First-principles data

| Compound | Symmetry | System | Method | Remark | Result |
|---|---|---|---|---|---|
| wurtzite-structure GaN with 4.17% of its cation sites occupied by B | - | (0001) thin film, in-plane biaxial strain -1%, one Ga46B2N48 quasirandom supercell, homogeneous ferroelectric switching along the path through the planar h-BN-like configuration | LDA | - | ferroelectric polarization P_s along c, half of the total reversal 2P_s 143.1 μC/cm² |
| GaAs | #216 | tensile loading in the [111] direction, uniaxial stress state | HSE06 on r2SCAN geometries | the same calculation in r2SCAN missed its lab check | tensile σ_ideal (estimated at r2SCAN ε_peak) 13.0 GPa |
| hydroxylated wz-ZnO(0001) (5.6 μ-OH nm⁻²) | - | Sn atom (in C6H18N3Sn; bonded to 3 N, and to 2 O of the surface) of the adsorbed product of the step O-H* + Sn(NMe2)4 → O-Sn(NMe2)3* + HNMe2, adsorbed at a surface density of 0.92 × 10¹⁴ per cm² | r2SCAN+rVV10 | the slab has an unscreened polarization field; the product may have lower forms | shortest Sn–N bond length 2.03 Å; distance from Sn to its farthest bonded N neighbor 2.25 Å; minimum Sn–O bond distance to the substrate 1.95 Å; longest Sn–O(surf) bond length 2.05 Å; height relative to the topmost heavy atom of the surface before adsorption 1.3 Å |
| amorphous oxide with a metal composition of In:Ga:Zn = 1:2:1 | - | O atom (bonded to 2 In and 2 Zn at 2.06 to 2.14 Å), quenched structure 3, no defects | r2SCAN with semicore states | such values missed their lab check; a learned potential made the glass | ¹⁷O C_Q 1.83 MHz |
| EtCOOH adsorbed on Ir(111), with a quarter layer of O in fcc hollows (2×2) | - | coverage 0.98 per nm², intact | vdW-DF2 | at best metastable, as a reacted form is lower in r2SCAN+rVV10 | shortest O_ads–Ir_surf bond distance 2.26 Å |
| Si–Cu pair (neutral atoms, isolated) | - | lowest electronic state found, head-on collision, vs. center-of-mass energy | scalar-relativistic CCSD(T) | not checked against measurements | r_min(E = 1 eV) 1.634 Å; r_min(E = 3 eV) 1.540 Å; r_min(E = 10 eV) 1.352 Å; r_min(E = 30 eV) 1.123 Å; r_min(E = 100 eV) 0.880 Å; r_min(E = 300 eV) 0.680 Å |
| gas-phase reaction Al(N(CH3)2)(CH3)2 → Al(CH3N)(CH3)2 + CH3 | - | - | RPBE//PBE0-D3(BJ) | not checked against measurements | enthalpy of reaction at 298 K 312.5 kJ mol⁻¹ |
| amorphous SiO2 with 4.1 OH per nm² | - | band of the rock of CH3 bonded to Si (the 2nd highest in wavenumber of 3 such; one mode per cell) at the reacting site after the step O-H* + SiMe3(NMe2) → O-SiMe2(NMe2)* + CH4, 1.5 nm² cell | PBEsol | not checked against measurements; one small patch, and a learned potential made the glass; the product may have lower forms; rough, from few k-points | absolute IR intensity A per cell (E ∥ surface, both directions summed) 19 km/mol |
| amorphous InGaZnO4 (cooled at 270 K/ps) | - | O atom (bonded to 1 In, 1 Ga and 1 Zn; 3.90 Å from the defect) at interstitial H (charge +1; as a hydroxyl; nearest metals Zn at 2.5 Å, Ga at 2.6 Å, In at 2.6 Å, Zn at 2.9 Å and In at 3.1 Å) | LAK on r2SCAN geometries | such values missed their lab check; a learned potential made the glass | ¹⁷O C_Q 4.47 MHz |
| otherwise clean Ge(001)-2×1 with one B atom as the first atom's dimer partner | - | reaction Cl* + H* → HCl(g) (recombinative desorption) at neighbouring atoms of two dimers in one row (Ge-Cl and Ge-H), 2.56 nm² slab cell | transition-state theory on HSE06-D3(BJ)//r2SCAN+rVV10 | r2SCAN+rVV10 missed its lab check on barriers; the products lie above the transition state | decadic logarithm of the kinetic constant for passing over the barrier, k in s⁻¹, at 300 °C -1.4; decadic logarithm of the kinetic constant for passing over the barrier, k in s⁻¹, at 400 °C 0.8; decadic logarithm of the kinetic constant for passing over the barrier, k in s⁻¹, at 500 °C 2.4 |
| HfO2 on Al2O3 (both amorphous) | - | O atom (bonded to 1 Al at 1.82 Å and 2 Hf at 2.07 to 2.17 Å; 1.6 Å from the defect's centre; 1.3 Å into the amorphous HfO2 from the interface) at an O vacancy (charge +1; spin moment 1 μB; 1.7 Å into the amorphous HfO2 from the interface) in a stack | PBEsol ΔSCF on HSE06 geometries | atoms' shifts narrowly missed their lab check; one small model of the interface; the mean of any spin-split line; includes a wider rearrangement of the stack; the carrier is trapped on other atoms nearby | oxygen 1s binding energy minus its average over the interior of the amorphous HfO2 lacking the defect 0.36 eV |
| SiOC(CH3)(CHC(CH3)(O)) adsorbed on Ni/Si-terminated NiSi(010) (axes b < a < c) | - | - | rev-vdW-DF2 | some starts fell apart, so it may be short-lived | smallest bond length between C of the adsorbate and Si of the surface 1.99 Å; smallest bond length between O of the adsorbate and Si of the surface 1.68 Å; smallest bond length between Si of the adsorbate and Ni of the surface 2.22 Å; shortest bond from adsorbate Si to surface Si 2.37 Å; longest intra-adsorbate C-C bond length 1.53 Å; maximum C–O bond distance in the adsorbate 1.45 Å |